Crystal	Symmetry	System	experiment	Functional	Result
rhombohedral ZrRu2C	R-3m, #166	-	-	r²SCAN	density ρ 9.03 g/cm3; E_coh per atom 5.85 eV per atom; DOS at EF 0.541 per eV per atom
cubic Sc3HgN	Pm-3m, #221	-	-	r2SCAN+rVV10	density ρ 6.76 g/cm3; E_coh per atom 4.92 eV per atom; DOS at EF 0.163 per eV per atom
tetragonal Ba2HfZrO6	P4/mmm, #123	-	-	r²SCAN	density ρ 7.22 g/cm3; energy relative to competing phases 0 meV/atom; E_coh per atom 6.94 eV per atom
tetragonal CaTeBrF	P4/nmm, #129	-	-	r2SCAN+rVV10	density ρ 4.60 g/cm3; energy relative to competing phases 50 meV/atom; E_coh per atom 4.22 eV per atom; DOS at EF 0.10 per eV per atom
LiTi2H5	P3m1	-	-	GGA-PBE	density ρ 2.78 g/cm3; energy relative to competing phases 73 meV/atom; E_coh per atom 3.34 eV per atom; DOS at EF 0.27 per eV per atom
rhombohedral MgGa2S4 (magnesium gallium sulfide)	R-3m, #166	-	-	r2SCAN+rVV10	density ρ 3.36 g/cm3; energy relative to competing phases 10 meV/atom; E_coh per atom 3.96 eV per atom
Ni2MnO4	Cmmm	-	-	r²SCAN	density ρ 5.60 g/cm3; energy relative to competing phases 37 meV/atom; E_coh per atom 4.96 eV per atom
trigonal POF3 (trifluorophosphine oxide)	P-3m1, #164	-	POF3 (phase not stated): density = 1.7 g/cm³ (at the melting point)	r2SCAN+rVV10	density ρ 2.48 g/cm3; energy relative to competing phases -19 meV/atom; E_coh per atom 4.48 eV per atom
orthorhombic Mg2CoCuAl4	Amm2, #38	-	-	r²SCAN	density ρ 3.66 g/cm3; energy relative to competing phases 71 meV/atom; E_coh per atom 3.50 eV per atom; DOS at EF 0.33 per eV per atom
FeB-type titanium monosilicide	Pnma, #62	-	density = 4.21 g/cm³ (X-ray)	r²SCAN	density ρ 4.28 g/cm3; energy relative to competing phases -45 meV/atom; E_coh per atom 5.47 eV per atom; DOS at EF 0.24 per eV per atom
ZrV2O7	Pnnm	-	ZrV2O7 (cubic, Pa-3): density = 3.0223 g/cm³ (ceramic, 300 K, XRD Rietveld refinement)	r²SCAN	density ρ 2.72 g/cm3; energy relative to competing phases -36 meV/atom; E_coh per atom 6.38 eV per atom
tetragonal CsBrF2	P4/mmm, #123	-	-	r²SCAN	density ρ 3.91 g/cm3; E_coh per atom 2.81 eV per atom
monoclinic CuAsTe	P2_1/c, #14	-	-	rev-vdW-DF2	density ρ 6.06 g/cm3; DOS at EF 0.223 per eV per atom
rhombohedral BaCaTi2O6	R3, #146	-	-	r²SCAN	density ρ 5.03 g/cm3; energy relative to competing phases 34 meV/atom; E_coh per atom 6.45 eV per atom
rhombohedral Na3AlF6 (sodium aluminum hexafluoride)	R-3, #148	-	Na3AlF6 (α, cryolite, P21/c): density = 2.97 g/cm³	r2SCAN+rVV10	density ρ 2.84 g/cm3; energy relative to competing phases 12 meV/atom; E_coh per atom 4.67 eV per atom
CsPb3LaTe5	R3m	-	-	r2SCAN+rVV10	density ρ 6.65 g/cm3; energy relative to competing phases 27 meV/atom; E_coh per atom 3.65 eV per atom
trigonal La2TeI2	P-3m1, #164	-	-	r2SCAN+D4	density ρ 5.56 g/cm3; energy relative to competing phases -6 meV/atom; DOS at EF 0.53 per eV per atom
trigonal TaVOs	P3m1, #156	-	-	r²SCAN	density ρ 15.55 g/cm3; energy relative to competing phases 38 meV/atom; E_coh per atom 7.31 eV per atom; DOS at EF 0.40 per eV per atom
Rh4PbBi	P-6m2	-	-	r²SCAN	density ρ 13.52 g/cm3; E_coh per atom 4.43 eV per atom; DOS at EF 0.72 per eV per atom
cubic NaSrYWO6	F-43m, #216	-	-	r²SCAN	density ρ 5.70 g/cm3; energy relative to competing phases 71 meV/atom; E_coh per atom 6.10 eV per atom
orthorhombic BaHfAlP3	Cmcm, #63	-	-	r2SCAN+rVV10	density ρ 5.26 g/cm3; energy relative to competing phases 24 meV/atom; E_coh per atom 5.05 eV per atom; DOS at EF 0.02 per eV per atom
CsNaV2O6	C2/c	-	-	r²SCAN	density ρ 3.51 g/cm3; energy relative to competing phases 10 meV/atom; E_coh per atom 5.33 eV per atom
orthorhombic InTeCl (indium telluride chloride)	Pmmn, #59	-	-	GGA-PBE	density ρ 4.54 g/cm3; energy relative to competing phases 126 meV/atom; E_coh per atom 2.64 eV per atom
rhombohedral Mg2PBr	R-3m, #166	-	-	r²SCAN	density ρ 2.85 g/cm3; energy relative to competing phases 48 meV/atom; E_coh per atom 3.15 eV per atom
orthorhombic LiBaBr3	Ama2, #40	-	-	r2SCAN+rVV10	density ρ 4.43 g/cm3; E_coh per atom 3.87 eV per atom
cubic yttrium hydride oxide	F-43m, #216	-	-	r²SCAN	density ρ 4.79 g/cm3; energy relative to competing phases -33 meV/atom; E_coh per atom 5.60 eV per atom
monoclinic KZnAuCl4	C2, #5	-	-	r2SCAN+rVV10	density ρ 3.95 g/cm3; E_coh per atom 3.00 eV per atom
orthorhombic RaAg2Tl	Pmma, #51	-	-	r²SCAN	density ρ 9.20 g/cm3; energy relative to competing phases 31 meV/atom; E_coh per atom 2.54 eV per atom; DOS at EF 0.50 per eV per atom
LuAlB4	Pbam	-	-	r²SCAN	density ρ 6.95 g/cm3; energy relative to competing phases -42 meV/atom; E_coh per atom 5.99 eV per atom; DOS at EF 0.12 per eV per atom
tetragonal CsInF4	P4/mbm, #127	-	-	r²SCAN	density ρ 4.82 g/cm3; energy relative to competing phases 6 meV/atom; E_coh per atom 4.02 eV per atom
monoclinic Cs4OCl2	C2/m, #12	-	-	r2SCAN+rVV10	density ρ 4.24 g/cm3; energy relative to competing phases 29 meV/atom; E_coh per atom 3.06 eV per atom
orthorhombic CoO2H (cobalt(III) oxyhydroxide)	Pnnm, #58	ISPIN = 1	CoO2H (heterogenite, R-3m): density = 4.931 g/cm³ (calculated from X-ray cell)	r2SCAN+U	density ρ 5.61 g/cm3